First-principles data

## GaB₂NAs₂ in P3m1
PET-OMAD-S (machine-learned potential) results
polycrystalline shear modulus in the Voigt-Reuss-Hill approximation: 95.05 GPa
polycrystalline Young's modulus (Hill): 230.3 GPa
C11: 279.1 GPa
C12: 66.63 GPa
C13: 46.50 GPa
C33: 321.9 GPa

## Ta₂Nb₂AsSb₃ in Pmm2
PET-OMat-S (machine-learned potential) results
polycrystalline shear modulus in the Voigt-Reuss-Hill approximation: 67.02 GPa
polycrystalline Young's modulus (Hill): 173.2 GPa
ν (Hill average): 0.292
polycrystalline longitudinal sound velocity: 4.794 km/s
transverse sound velocity v_t of the polycrystalline aggregate: 2.597 km/s
Debye temperature (elastic): 314.6 K

## Ti₃CrN₄ in Pm3̄m
MACE-MPA-0 (machine-learned potential) results
polycrystalline shear modulus in the Voigt-Reuss-Hill approximation: 124.8 GPa
polycrystalline Young's modulus (Hill): 316.2 GPa
highest Γ-point phonon frequency of the simulation cell: 441.2 1/cm
ν (Hill average): 0.267
polycrystalline longitudinal sound velocity: 8.318 km/s
transverse sound velocity v_t of the polycrystalline aggregate: 4.689 km/s

## K₂AuBr₄ in P4/mmm
optB88-vdW results
polycrystalline shear modulus in the Voigt-Reuss-Hill approximation: 8.10 GPa
polycrystalline Young's modulus (Hill): 20.63 GPa
C11: 32.37 GPa
C12: 11.16 GPa
C13: 6.93 GPa
C33: 23.92 GPa

## Pt₃TeSOSe₃ in Cm
rVV10 results
polycrystalline shear modulus in the Voigt-Reuss-Hill approximation: 27.84 GPa
polycrystalline Young's modulus (Hill): 69.83 GPa
highest Γ-point phonon frequency of the simulation cell: 393.2 1/cm
ΔE_mix vs. Cm Pt₃TeS₂Se₃ and Cm Pt₃TeO₂Se₃: 17.07 meV atom⁻¹
ν (Hill average): 0.254
polycrystalline longitudinal sound velocity: 3.096 km/s

## Zn₂SnGeN₄ in Pc
PET-MAD-S 1.6 (machine-learned potential) results
polycrystalline shear modulus in the Voigt-Reuss-Hill approximation: 83.81 GPa
polycrystalline Young's modulus (Hill): 214.3 GPa
highest Γ-point phonon frequency of the simulation cell: 720.1 1/cm
ΔE_mix vs. Pna21 ZnGeN₂ and Pna21 ZnSnN₂: 5.757 meV atom⁻¹
ν (Hill average): 0.279
polycrystalline longitudinal sound velocity: 6.562 km/s

## GaAlAsSb in Pmc2₁
GGA-PBEsol results
polycrystalline shear modulus in the Voigt-Reuss-Hill approximation: 33.55 GPa
polycrystalline Young's modulus (Hill): 84.83 GPa
ν (Hill average): 0.264
hardness (Vickers, empirical estimate): 5.066 GPa
polycrystalline longitudinal sound velocity: 4.700 km/s

## SrPbCu₂P₂ in P3̄m1
PET-OMat-S (machine-learned potential) results
polycrystalline shear modulus in the Voigt-Reuss-Hill approximation: 38.35 GPa
polycrystalline Young's modulus (Hill): 96.95 GPa
C11: 137.3 GPa
C12: 42.93 GPa
C13: 43.36 GPa
C33: 92.71 GPa

## RbCdTlCl₆ in P312
PET-MAD-S 1.6 (machine-learned potential) results
polycrystalline shear modulus in the Voigt-Reuss-Hill approximation: 6.37 GPa
polycrystalline Young's modulus (Hill): 16.80 GPa
C11: 31.41 GPa
C12: 16.16 GPa
C13: 10.87 GPa
C33: 14.62 GPa

## AgCu₂PSe₄ in I4̄2m
GGA-PBEsol results
polycrystalline shear modulus in the Voigt-Reuss-Hill approximation: 20.65 GPa
polycrystalline Young's modulus (Hill): 56.42 GPa
C11: 92.53 GPa
C12: 64.79 GPa
C13: 60.55 GPa
C33: 79.72 GPa

## In₃Ga₂P₂Sb₃ in R3m
LDA results
polycrystalline shear modulus in the Voigt-Reuss-Hill approximation: 27.07 GPa
polycrystalline Young's modulus (Hill): 69.95 GPa
C11: 92.12 GPa
C12: 39.11 GPa
C13: 32.96 GPa
C33: 111.5 GPa

## In₄AlAs₅ in I4̄
GGA-PBEsol results
polycrystalline shear modulus in the Voigt-Reuss-Hill approximation: 28.54 GPa
polycrystalline Young's modulus (Hill): 73.63 GPa
C11: 90.35 GPa
C12: 38.97 GPa
C13: 45.81 GPa
C33: 83.49 GPa

## Hf₃V₃C₅N in P4/mmm
MACE-MPA-0 (machine-learned potential) results
polycrystalline shear modulus in the Voigt-Reuss-Hill approximation: 162.9 GPa
polycrystalline Young's modulus (Hill): 403.3 GPa
C11: 470.0 GPa
C12: 190.1 GPa
C13: 101.8 GPa
C33: 584.2 GPa

## ScNiGe in P6̄2m
SevenNet-0 (machine-learned potential) results
polycrystalline shear modulus in the Voigt-Reuss-Hill approximation: 37.75 GPa
polycrystalline Young's modulus (Hill): 103.3 GPa
C11: 173.3 GPa
C12: 98.10 GPa
C13: 116.7 GPa
C33: 173.7 GPa

## SrNbNO₂ in P4mm
PET-OMAD-S (machine-learned potential) results
polycrystalline shear modulus in the Voigt-Reuss-Hill approximation: 59.08 GPa
polycrystalline Young's modulus (Hill): 149.1 GPa
C11: 288.7 GPa
C12: 99.88 GPa
C13: 87.77 GPa
C33: 76.53 GPa

## TiMo₃CN in Imm2
SevenNet-0 (machine-learned potential) results
polycrystalline shear modulus in the Voigt-Reuss-Hill approximation: 95.60 GPa
polycrystalline Young's modulus (Hill): 250.8 GPa
ν (Hill average): 0.312
polycrystalline longitudinal sound velocity: 6.626 km/s
transverse sound velocity v_t of the polycrystalline aggregate: 3.464 km/s
Debye temperature (elastic): 496.2 K

## Sn2OFI in Cmme
SevenNet-l3i5+D3(BJ) (machine-learned potential) results
polycrystalline shear modulus in the Voigt-Reuss-Hill approximation: 16.42 GPa
polycrystalline Young's modulus (Hill): 42.63 GPa
highest Γ-point phonon frequency of the simulation cell: 334.0 1/cm
ν (Hill average): 0.298
polycrystalline longitudinal sound velocity: 3.051 km/s
transverse sound velocity v_t of the polycrystalline aggregate: 1.636 km/s

## InGaSSe₂ in Cc
GGA-PBEsol results
polycrystalline shear modulus in the Voigt-Reuss-Hill approximation: 16.62 GPa
polycrystalline Young's modulus (Hill): 41.53 GPa
highest Γ-point phonon frequency of the simulation cell: 369.8 1/cm
ΔE_mix vs. Imm2 Ga₂SSe₂ and Imm2 In₂SSe₂: -2.158 meV atom⁻¹
ν (Hill average): 0.249
polycrystalline longitudinal sound velocity: 3.192 km/s

## Cs₂Ga₂SeTe₃ in C2
SevenNet-l3i5 (machine-learned potential) results
polycrystalline shear modulus in the Voigt-Reuss-Hill approximation: 7.36 GPa
polycrystalline Young's modulus (Hill): 19.14 GPa
ν (Hill average): 0.301
polycrystalline longitudinal sound velocity: 2.392 km/s
transverse sound velocity v_t of the polycrystalline aggregate: 1.277 km/s
Debye temperature (elastic): 124.3 K

## Y₂Ni₄Ge₂SbAs in Amm2
PET-OMat-S (machine-learned potential) results
polycrystalline shear modulus in the Voigt-Reuss-Hill approximation: 39.31 GPa
polycrystalline Young's modulus (Hill): 105.2 GPa
highest Γ-point phonon frequency of the simulation cell: 264.7 1/cm
ΔE_mix vs. I4mm YNi₂GeAs and I4mm YNi₂GeSb: -1.480 meV atom⁻¹
ν (Hill average): 0.338
polycrystalline longitudinal sound velocity: 4.670 km/s

## delafossite PdCoO2 in R-3m
PET-OMAD-S (machine-learned potential) results
polycrystalline shear modulus in the Voigt-Reuss-Hill approximation: 86.30 GPa
polycrystalline Young's modulus (Hill): 229.5 GPa
C11: 325.8 GPa
C12: 131.3 GPa
C13: 146.9 GPa
C33: 590.4 GPa

## Ga₄Se₅S in Cm
GGA-PBEsol results
polycrystalline shear modulus in the Voigt-Reuss-Hill approximation: 13.96 GPa
polycrystalline Young's modulus (Hill): 34.59 GPa
highest Γ-point phonon frequency of the simulation cell: 336.8 1/cm
ΔE_mix vs. Cm Ga₂S₃ and Cm Ga₂Se₃: 5.097 meV atom⁻¹
ν (Hill average): 0.239
polycrystalline longitudinal sound velocity: 3.025 km/s

## MgZrCd in P4/nmm
PET-OMat-S (machine-learned potential) results
polycrystalline shear modulus in the Voigt-Reuss-Hill approximation: 26.21 GPa
polycrystalline Young's modulus (Hill): 68.35 GPa
C11: 101.8 GPa
C12: 24.97 GPa
C13: 52.38 GPa
C33: 63.04 GPa

## CrB-type strontium monosilicide
PET-OMAD-S (machine-learned potential) results
polycrystalline shear modulus in the Voigt-Reuss-Hill approximation: 28.13 GPa
polycrystalline Young's modulus (Hill): 69.25 GPa
highest Γ-point phonon frequency of the simulation cell: 355.1 1/cm
ν (Hill average): 0.231
polycrystalline longitudinal sound velocity: 4.729 km/s
transverse sound velocity v_t of the polycrystalline aggregate: 2.798 km/s